First-principles data

At the PBEsol+DMFT level, MoN [Pnma] shows a max. long-lived d moment (PM state) of 0.104 Bohr magnetons, a maximum short-time (τ = 0) d-shell moment of 1.654 Bohr magnetons and a quasiparticle mass enhancement of 1.116.
According to HSE, ZrNb2Si2C5 [P3m1] (P3m1 order with 10% unlike pairs) has a calculated energy gap of 0.00 eV.